{"compound": "Ge-I", "system": "platinum on a lattice site (Pt_Ge), charge-neutral", "method": "PBEsol (partly with r2SCAN force constants) + T-matrix and Boltzmann transport", "remark": "the same calculation in r2SCAN missed its lab check; rough, as its electronic state depends on the k-points; the host's gap nearly or wholly closes in this functional; rough, as an atom is too loosely held to be harmonic; the force constants are rough", "defect concentration for a 10% reduction in lattice thermal conductivity at room temperature [cm^-3]": 6.4e+17, "defect concentration for a 50% reduction in lattice thermal conductivity at room temperature [cm^-3]": 2.3e+19}
{"compound": "InSb-I", "system": "interstitial boron atom (B_i)", "method": "r2SCAN+rVV10 with HSE06 band edges", "remark": "a lower state may be missing; this method missed its lab check", "max. stable charge state q [e]": 1, "lowest stable charge state [e]": 0.00}
{"compound": "InGaZnO4 quenched into the amorphous state at 3 K ps⁻¹", "system": "O atom (bonded to 2 In, 1 Ga and 1 Zn; 3.23 Å from the defect) at an O vacancy (charge +2; the missing O was bonded to 3 In; nearest metals In at 2.3 Å, In at 2.6 Å, In at 2.7 Å, Ga at 2.8 Å and Ga at 3.1 Å)", "method": "DFT-r2SCAN", "remark": "not checked against measurements; a learned potential made the glass; without the cell's charged background, about 0.2 eV higher per unit of positive charge; with the core hole its sign may differ", "O 1s XPS binding energy shift (initial-state approximation) referenced to the mean of all O sites in the defect-free film [eV]": 0.59, "O 1s binding energy shift in the initial-state approximation, relative to the same atom without the defect [eV]": 0.11}
{"compound": "bare TiN(100)", "system": "ordered monolayer of the thiol C4H10S (R-SH → RS* + ½ H2, R = butyl), 4.48 molecules per nm², 2 per cell", "method": "BEEF-vdW on rev-vdW-DF2 geometries", "remark": "not checked against measurements", "average reaction energy per adsorbate (uncoated surface and gas as reference, negative = favourable) [eV]": -1.07, "Φ_bare [eV]": 3.14}
{"compound": "the gas-phase protolysis SiH2Cl2 + (CH3)2NNH2 → SiH2ClNHN(CH3)2 + HCl", "method": "PBE0-D3(BJ)//ωB97X-D3(BJ)", "remark": "the same calculation in ωB97M-V missed its lab check on activation energies; the saddle lies below the separated products", "H(TS) − H(separated reactants) at 298 K on the singlet (S = 0) surface [kJ mol⁻¹]": 21.8}
{"compound": "amorphous Si3N4 surface with 4.3 NH2 nm⁻² and 4.3 NH nm⁻²", "system": "reaction [CHO2]* + Mo(CO)6 → [CHO2]Mo(CO)5* + CO at a full inhibitor layer of HCOOH (bound by HCOOH + NH2* → CHO2* + NH3; 4.3 per nm²), supercell area of 1.16 nm²", "method": "optB88-vdW//r2SCAN+rVV10", "remark": "not checked against measurements; an unconfirmed saddle; its edge-sharing tetrahedra may be unusually reactive; one patch of a glass that a learned potential made; the slab has a lower form", "transition-state level, with the zero of energy at the separated reactants [eV]": 0.66, "activation energy Ea referenced to the adsorbed state [eV]": 1.37}
{"compound": "Al(N(CH3)2)3Cl* → Al(N(CH3)2)2Cl* + N(CH3)2* on the Al/Co-terminated CoAl(110) surface", "method": "r2SCAN+rVV10//rev-vdW-DF2", "remark": "the same calculation in rev-vdW-DF2 missed its lab check; the program warned about an electronic state; the slab's lower magnetic state isn't used", "intrinsic activation energy of the surface step, from the adsorbed reactant [eV]": 0.28}
{"compound": "α-quartz SiO2", "system": "phosphorus-for-oxygen substitution (P_O), M_tot = 2 μ_B at q = +1, M_tot = 1 μ_B at q = 0", "method": "HISS", "remark": "the spin is unsure; such barriers missed their lab check, and real ones can be far lower", "classical barrier to hole trapping by the defect in charge state 0, from configuration-coordinate curves [eV]": 0.65, "hole capture barrier from Marcus theory (initial charge state 0) [eV]": 0.51}
{"compound": "electron-induced dipolar dissociation of gaseous TeO3 into O⁻ and TeO2⁺", "method": "PBE0-D3(BJ)//ωB97X-D3(BJ)", "remark": "not checked against measurements", "Eth (thermochemical, 0 K) [eV]": 11.05}
{"compound": "clean Mo(110)", "system": "reaction MoO2Cl2 → MoO2Cl* + Cl* at a full inhibitor layer of trichloro(propyl)silane (bound by Si(nPr)Cl3 → SiC3H7* + 3 Cl*; 2.0 per nm²), supercell area 1.54 nm², p_gas = 10 Pa", "method": "transition-state theory on rev-vdW-DF2//r2SCAN+rVV10", "remark": "not checked against measurements; from a constrained structure, not a true saddle; the inhibitors move aside, over an unknown barrier; the top may be a constrained point on the way into the layer; with estimated vibrations", "lg(k/s⁻¹) for the reaction starting from the adsorbed state, 400 °C": 11.8}
{"compound": "amorphous indium gallium zinc oxide with an atomic ratio of In:Ga:Zn = 1:3:6", "system": "Zn atom (bonded to 3 O; to 5 O without the defect; 2.23 Å from the defect) at an O vacancy (charge +2; the missing O was bonded to 1 Ga and 3 Zn; nearest metals Zn at 2.2 Å, Ga at 2.5 Å, Zn at 2.6 Å, Zn at 2.7 Å and Zn at 3.4 Å)", "method": "LAK on r2SCAN geometries", "remark": "such values missed their lab check; a learned potential made the glass", "C_Q(⁶⁷Zn) [MHz]": 48.3}
{"compound": "antipolar orthorhombic Pbca Hf0.5Zr0.5O2 with a titanium cation fraction of 6.25%", "system": "on a (001) polar-phase template at -1% epitaxial strain, in its own energetically favored orientation, one Hf15Zr15Ti2O64 quasirandom configuration", "method": "DFT-r2SCAN", "remark": "not checked against measurements", "shortest edge length of the pseudo-cubic unit cell [angstrom]": 4.980, "intermediate pseudocubic lattice constant [angstrom]": 5.081, "longest pseudocubic axis [angstrom]": 5.212}